compound	system	method	remark	result
HfS2 monolayer on a polar CuInP2S6 monolayer	√3×√3-on-1×1 heterostructure, rotation angle θ = 30°, misfit strain in the polar layer, which is polarized away from the HfS2 on its Cu-free side	optB86b-vdW	not checked against measurements	interlayer binding energy 20.37 meV/Å²; interlayer distance between facing atomic planes 3.040 Å; out-of-plane electrostatic potential difference Δφ, vacuum above minus below -0.461 V
a bilayer of α-In2Se3 (fourfold side up) on α-In2Se3 (fourfold side down) sliding from AbBcA BaCcB to AbBcA CbAaC stacking	at +4% biaxial strain, sites lettered from the bottom, anions in capitals	DFT (LDA)	not checked against measurements; rough, as the gap is nearly or fully closed; the LDA lacks long-range dispersion	interlayer binding energy 13.13 meV/Å²
bilayer of H-MoSTe (Te-Mo-S from the bottom) on WSe2 sliding from AbA BaB to AbA CbC stacking	site order bottom to top, uppercase = anion, coherently strained layers	DFT (LDA)	not checked against measurements; the LDA lacks long-range dispersion	interlayer adhesion energy in AbA BaB stacking 14.62 meV/Å²
7-layer stack of H-MoTe2 in AbA BcB CaC AbA BcB CaC AbA stacking	stacking listed bottom to top, anions in uppercase	r2SCAN+rVV10	not checked against measurements	interlayer E_bind (per interface) 21.73 meV/Å²; potential step (top vacuum minus bottom vacuum) -317.7 mV; 2D polarization Pz (+z upward, normal to the layers) -2.813 pC/m
antiparallel bilayer of GaSe sliding from AbbA BaaB to AbbA CbbC stacking	stacking listed bottom to top, anions in uppercase	rev-vdW-DF2	not checked against measurements; sensitive to the choice of valence shells	interlayer binding energy (in AbbA CbbC stacking) 15.65 meV/Å²; sliding barrier (out of AbbA CbbC stacking) 15.67 meV per unit cell; sliding barrier per area (out of AbbA CbbC stacking) 1.265 meV/Å²; sliding barrier (out of AbbA BaaB stacking) 12.61 meV per unit cell; peak interlayer shear stress (out of AbbA CbbC stacking) 297 MPa
antiparallel bilayer of WSi2N4 sliding from AbBcBbA BaAcAaB to AbBcBbA CbBaBbC stacking	stacking listed bottom to top, anions in uppercase	rev-vdW-DF2	not checked against measurements; sensitive to the choice of valence shells	interlayer binding energy (in AbBcBbA BaAcAaB stacking) 25.94 meV/Å²; sliding barrier (out of AbBcBbA BaAcAaB stacking) 39.68 meV per unit cell; sliding barrier per area (out of AbBcBbA BaAcAaB stacking) 5.415 meV/Å²; sliding barrier (out of AbBcBbA CbBaBbC stacking) 0.54 meV per unit cell; peak interlayer shear stress (out of AbBcBbA BaAcAaB stacking) 1118 MPa
8-layer stack of BN in Ab Bc Ca Ab Bc Ca Ab Bc stacking	stacking listed bottom to top, anions in uppercase	DFT (LDA)	not checked against measurements; the LDA lacks long-range dispersion	interlayer E_bind (per interface) 10.26 meV/Å²
stack of two antiparallel SnS2 monolayers slipping from the AbC AcB to the AbC BaC stacking sequence	biaxial strain ε = -4%, site order: bottom to top, uppercase = anion	optB86b-vdW	not checked against measurements; sensitive to the choice of valence shells	interlayer binding energy 20.47 meV/Å²; energy barrier for interlayer sliding 14.31 meV per unit cell; energy barrier per unit area for interlayer sliding 1.332 meV/Å²; maximum shear stress along the interlayer sliding path 331 MPa
a 6-layer stack of WS2 in AbA BcB AbA BcB AbA BcB stacking	sites lettered from the bottom, anions in capitals	DFT (LDA)	not checked against measurements; the LDA lacks long-range dispersion	interlayer E_bind (per interface) 12.09 meV/Å²
monolayer MoSe2 on a polar monolayer of α-In2Se3-type Ga2Se3	2×2 on √3×√3 cells, rotated by 30°, the polar layer strained to fit, the polar layer's dipole towards MoSe2, which lies on its fourfold side	r2SCAN+rVV10	not checked against measurements	interlayer binding energy 14.74 meV/Å²; interlayer distance between facing atomic planes 3.550 Å; out-of-plane electrostatic potential difference Δφ, vacuum above minus below 1.191 V; charge transfer in electrons from the polar layer to MoSe2 1.51 ×10¹² cm⁻²
monolayer H-MoTe2 on a polar monolayer of α-In2Se3-type Ga2S3	1×1 on 1×1 cells, the polar layer strained to fit, the polar layer's dipole towards H-MoTe2, which lies on its fourfold side	r2SCAN+rVV10	not checked against measurements	interlayer binding energy 18.64 meV/Å²; interlayer distance between facing atomic planes 3.390 Å; out-of-plane electrostatic potential difference Δφ, vacuum above minus below 1.601 V; electron transfer from the polar layer to H-MoTe2 0.23 ×10¹² cm⁻²
BN monolayer on a polar CuInP2Se6 monolayer	cells: √7×√7 on 1×1, rotation: 19°, strained to fit: polar layer, its dipole: toward BN, its contact side: with Cu	r2SCAN+rVV10	not checked against measurements	interlayer binding energy 15.33 meV/Å²; interlayer distance between facing atomic planes 3.460 Å; out-of-plane electrostatic potential difference Δφ, vacuum above minus below 0.528 V; charge transfer in electrons from the polar layer to BN -5.71 ×10¹² cm⁻²
5-layer stack of WSe2 in AbA CaC BcB CbC BcB stacking	stacking listed bottom to top, anions in uppercase	r2SCAN+rVV10	not checked against measurements	interlayer E_bind (per interface) 22.21 meV/Å²; potential step (top vacuum minus bottom vacuum) 96.5 mV; 2D polarization Pz (+z upward, normal to the layers) 0.854 pC/m
monolayer GaSe-type AlTe on a polar monolayer of α-In2Se3	1×1 on 1×1 cells, the polar layer strained to fit, the polar layer's dipole towards GaSe-type AlTe, which lies on its fourfold side	rev-vdW-DF2	not checked against measurements	interlayer binding energy 16.49 meV/Å²; interlayer distance between facing atomic planes 3.160 Å; out-of-plane electrostatic potential difference Δφ, vacuum above minus below 1.306 V
antiparallel bilayer of MoSi2N4 sliding from AbBcBbA BaAcAaB to AbBcBbA CbBaBbC stacking	stacking listed bottom to top, anions in uppercase	r2SCAN+rVV10	not checked against measurements	interlayer binding energy (in AbBcBbA BaAcAaB stacking) 29.12 meV/Å²; sliding barrier (out of AbBcBbA BaAcAaB stacking) 40.17 meV per unit cell; sliding barrier per area (out of AbBcBbA BaAcAaB stacking) 5.551 meV/Å²; sliding barrier (out of AbBcBbA CbBaBbC stacking) 0.75 meV per unit cell; peak interlayer shear stress (out of AbBcBbA BaAcAaB stacking) 1166 MPa
6-layer stack of InSe in AbbA BccB CaaC AbbA BccB CaaC stacking	stacking listed bottom to top, anions in uppercase	DFT (LDA)	not checked against measurements; the LDA lacks long-range dispersion	interlayer E_bind (per interface) 10.18 meV/Å²
an antiparallel bilayer of HfSe2 on GaSe sliding from AbbA BaC to AbbA CbA stacking	sites lettered from the bottom, anions in capitals, strained to a common lattice	optB86b-vdW	not checked against measurements; sensitive to the choice of valence shells	interlayer binding energy (in AbbA CbA stacking) 20.76 meV/Å²; sliding barrier (out of AbbA CbA stacking) 24.59 meV per unit cell; sliding barrier per area (out of AbbA CbA stacking) 2.017 meV/Å²; sliding barrier (out of AbbA BaC stacking) 7.09 meV per unit cell; peak interlayer shear stress (out of AbbA CbA stacking) 411 MPa
HfSe2(1L)/In2S3(1L) stack (polar In2S3, α-In2Se3 prototype)	1×1 HfSe2 on the tetrahedral side of a 1×1 polar layer strained to match, P toward HfSe2	rev-vdW-DF2	not checked against measurements	interlayer binding energy 18.08 meV/Å²; interlayer distance between facing atomic planes 2.990 Å
3-layer MoSe2 slab with the stacking sequence AbA BcB CaC	stacking listed bottom to top, anions in uppercase	DFT (LDA)	not checked against measurements; the LDA lacks long-range dispersion	interlayer E_bind (per interface) 12.98 meV/Å²
bilayer of H-WSTe (S-W-Te from the bottom) on WSe2 sliding from AbA BcB to AbA CaC stacking	site order bottom to top, uppercase = anion, coherently strained layers	rev-vdW-DF2	not checked against measurements; sensitive to the choice of valence shells	interlayer binding energy (in AbA BcB stacking) 23.11 meV/Å²; sliding barrier (out of AbA BcB stacking) 22.13 meV per unit cell; sliding barrier per area (out of AbA BcB stacking) 2.315 meV/Å²; barrier to interlayer sliding (initial stacking AbA CaC) 13.77 meV per unit cell; peak interlayer shear stress (out of AbA BcB stacking) 580 MPa
an antiparallel bilayer of HfS2 sliding from AbC AcB to AbC BaC stacking	at +4% biaxial strain, sites lettered from the bottom, anions in capitals	DFT (LDA)	not checked against measurements; the LDA lacks long-range dispersion	interlayer binding energy 9.54 meV/Å²
parallel-stacked heterobilayer of PtSe2 on SnS2 switched from AbC AbC to AbC BcA by interlayer sliding	site order bottom to top, uppercase = anion, coherently strained layers	DFT (LDA)	not checked against measurements; the LDA lacks long-range dispersion	interlayer binding energy (in AbC AbC stacking) 13.80 meV/Å²
5-monolayer-thick MoS2 film stacked AbA/BcB/AbA/BcB/AbA	stacking listed bottom to top, anions in uppercase	r2SCAN+rVV10	not checked against measurements	interlayer E_bind (per interface) 22.13 meV/Å²
bilayer of H-MoSTe (S-Mo-Te from the bottom) on MoSe2 sliding from AbA BcB to AbA CaC stacking	site order bottom to top, uppercase = anion, coherently strained layers	optB86b-vdW	not checked against measurements; sensitive to the choice of valence shells	interlayer binding energy (in AbA BcB stacking) 25.94 meV/Å²; sliding barrier (out of AbA BcB stacking) 22.62 meV per unit cell; sliding barrier per area (out of AbA BcB stacking) 2.377 meV/Å²; barrier to interlayer sliding (initial stacking AbA CaC) 13.83 meV per unit cell; peak interlayer shear stress (out of AbA BcB stacking) 596 MPa
HfSe2(1L)/Ga2Se3(1L) stack (polar Ga2Se3, α-In2Se3 prototype)	1×1 stacked on 1×1, lattice mismatch accommodated by straining the polar layer, polarized away from HfSe2 with its sixfold-coordinated side in contact	rev-vdW-DF2	not checked against measurements	interlayer binding energy 19.32 meV/Å²; interlayer distance between facing atomic planes 3.050 Å
monolayer H-MoTe2 on a polar monolayer of CuInP2S6	√3×√3 on 1×1 cells, rotated by 30°, the polar layer strained to fit, the polar layer's dipole towards H-MoTe2, which lies on its side with the Cu	optB86b-vdW	not checked against measurements	interlayer binding energy 23.97 meV/Å²; interlayer distance between facing atomic planes 3.290 Å; out-of-plane electrostatic potential difference Δφ, vacuum above minus below 0.558 V
antiparallel bilayer of CdI2-type PbCl2 on InSe sliding from AbbA BaC to AbbA CbA stacking	site order bottom to top, uppercase = anion, coherently strained layers	optB86b-vdW	not checked against measurements; sensitive to the choice of valence shells	interlayer binding energy (in AbbA CbA stacking) 15.75 meV/Å²; sliding barrier (out of AbbA CbA stacking) 18.93 meV per unit cell; sliding barrier per area (out of AbbA CbA stacking) 1.309 meV/Å²; sliding barrier (out of AbbA BaC stacking) 18.34 meV per unit cell; peak interlayer shear stress (out of AbbA CbA stacking) 287 MPa
WS2 monolayer on a polar CuInP2Se6 monolayer	2×2/1×1 interface, polar sheet strained to commensurability, its P toward WS2, Cu-side contact	rev-vdW-DF2	not checked against measurements	interlayer binding energy 18.99 meV/Å²; interlayer distance between facing atomic planes 3.300 Å; out-of-plane electrostatic potential difference Δφ, vacuum above minus below 0.269 V
PtS2 monolayer on a polar CuInP2S6 monolayer	√3×√3-on-1×1 heterostructure, rotation angle θ = 30°, misfit strain in the polar layer, which is polarized away from the PtS2 on its Cu-free side	r2SCAN+rVV10	not checked against measurements	interlayer binding energy 16.78 meV/Å²; interlayer distance between facing atomic planes 3.080 Å; out-of-plane electrostatic potential difference Δφ, vacuum above minus below -0.658 V; charge transfer in electrons from the polar layer to PtS2 5.51 ×10¹² cm⁻²
InSe(1L)/Al2Te3(1L) stack (polar Al2Te3, α-In2Se3 prototype)	1×1 stacked on 1×1, lattice mismatch accommodated by straining the polar layer, polarized away from InSe with its sixfold-coordinated side in contact	r2SCAN+rVV10	not checked against measurements	interlayer binding energy 15.44 meV/Å²; interlayer distance between facing atomic planes 3.320 Å; out-of-plane electrostatic potential difference Δφ, vacuum above minus below -1.514 V; charge transfer in electrons from the polar layer to InSe 1.69 ×10¹² cm⁻²
monolayer InSe on a polar monolayer of α-In2Se3	1×1 on 1×1 cells, the polar layer strained to fit, the polar layer's dipole away from InSe, which lies on its sixfold side	rev-vdW-DF2	not checked against measurements	interlayer binding energy 17.22 meV/Å²; interlayer distance between facing atomic planes 2.910 Å; out-of-plane electrostatic potential difference Δφ, vacuum above minus below -1.017 V
a stack of WSe2, MoSe2 and WSe2 (bottom to top) in AbA BcB CbC stacking	sites lettered from the bottom, anions in capitals, strained to a common lattice	DFT (LDA)	not checked against measurements; the LDA lacks long-range dispersion	interlayer E_bind (per interface) 13.26 meV/Å²